HfPtSe$_4$ (space group C2/m) was studied in PET-OMAD-S (machine-learned potential) (remark: doubtful: it includes the strain energy of another functional's geometry), where its ΔE$_f$ equals -0.77 eV per atom.
Within DFT (r2SCAN), La$_2$CoIn$_8$ (space group P4/mmm) is found to have a ΔE$_f$ of -0.43 eV per atom.
Cs$_5$AuO$_2$Te (space group P4/mmm) was studied in DFT (LDA), where its ΔE$_f$ equals -1.17 eV per atom.
indium(III) telluride (space group Fmm2) was studied in rev-vdW-DF2, where its ΔE$_f$ equals -0.21 eV per atom. Experiment gives In2Te3 (cubic, F-43m) a formation enthalpy of -191.6 kJ/mol (298 K).
Nb$_2$MoAl (space group Fm$\bar{3}$m) was studied in PET-OMat-S (machine-learned potential), where its ΔE$_f$ equals -0.08 eV per atom.
TaW$_3$Se$_8$ (space group P$\bar{6}$m2) was studied in DFT (r2SCAN) (remark: doubtful: it includes the strain energy of another functional's geometry), where its ΔE$_f$ equals -0.69 eV per atom.
Within DFT (LDA), KInF$_3$ (space group R3) is found to have a ΔE$_f$ of -2.63 eV per atom.
Within DFT (r2SCAN), PbHf$_5$C$_3$Ge$_3$ (space group P3m1) is found to have a ΔE$_f$ of -0.12 eV per atom.
Within N12, CoSnBr$_6$ (space group R$\bar{3}$) is found to have a ΔE$_f$ of -0.40 eV per atom.
CuCoSnS$_4$ (space group Imma) was studied in r²SCAN+rVV10, where its ΔE$_f$ equals -0.59 eV per atom.
AuCu$_2$GaS$_4$ (space group I$\bar{4}$2m) was studied in MS-PBEl, where its ΔE$_f$ equals -0.19 eV per atom.
Within DFT (PBEsol), Ti$_4$InGaC$_2$ (space group R$\bar{3}$m) is found to have a ΔE$_f$ of -0.77 eV per atom.
Within hybrid DFT (HSE06), NbPt$_2$Ni (space group I4/mmm) is found to have a ΔE$_f$ of -0.69 eV per atom.
pyrochlore Lu$_2$Ru$_2$O$_7$ was studied in MACE-MPA-0 (machine-learned potential), where its ΔE$_f$ equals -2.34 eV per atom.
Hg3BeS4 (space group R3m) was studied in DFT (r2SCAN), where its ΔE$_f$ equals -0.34 eV per atom.
Within SevenNet-l3i5 (machine-learned potential), Ni3In2 (space group Fddd) is found to have a ΔE$_f$ of 0.09 eV per atom.
Within MS-B86bl, Ti$_6$Tl$_2$O (space group Fm$\bar{3}$m) is found to have a ΔE$_f$ of -0.64 eV per atom.
Co$_6$CdHg$_2$Si$_3$ (space group Cmmm) was studied in DFT (r2SCAN) (remark: doubtful: a missing or small moment may come from starting with too little spin, or none), where its ΔE$_f$ equals -0.02 eV per atom.
Within hybrid DFT (HSE06), MgPb$_4$S$_4$Se (space group R3m) is found to have a ΔE$_f$ of -0.71 eV per atom.
FeCl$_2$F$_6$ (space group R$\bar{3}$) was studied in rev-vdW-DF2, where its ΔE$_f$ equals -1.32 eV per atom.
Sc3InAlN5 (space group R3m) was studied in DFT (LDA), where its ΔE$_f$ equals -1.70 eV per atom.
Si$_3$H$_{10}$Cl$_2$N$_2$O$_4$ (space group P$\bar{1}$) was studied in r²SCAN+D3(BJ) (remark: doubtful: it includes the strain energy of another functional's geometry), where its ΔE$_f$ equals -0.18 eV per atom.
C$_{16}$H$_{22}$Se$_8$ (space group P$\bar{1}$) was studied in r²SCAN+D3(BJ), where its ΔE$_f$ equals 0.05 eV per atom.
KB3S5 (space group P1) was studied in DFT (PBEsol), where its ΔE$_f$ equals -0.65 eV per atom.